{"formula": "a-GaZnO (Ga:Zn = 2:1)", "case": "O atom (neighbours Ga at 1.89 Å (which has 4 O), Zn at 1.91 Å (3 O), Ga at 2.03 Å (3 O); 2.69 Å from the defect) at an O vacancy (charge 0; the missing O was bonded to 2 Ga and 1 Zn; nearest metals Ga at 1.5 Å, Ga at 1.7 Å, Zn at 2.6 Å, Zn at 3.2 Å and Ga at 3.6 Å), broadened by 1 eV, energy scale aligned to the experimental peak of ZnO", "xc": "LAK with a full core hole on r²SCAN geometries", "remark": "not checked against measurements; a learned potential made the glass", "peak cross-section of the O K-edge absorption (1st of 2 peaks) [Mb]": 1.49, "peak cross-section of the O K-edge absorption (2nd of 2 peaks) [Mb]": 0.79}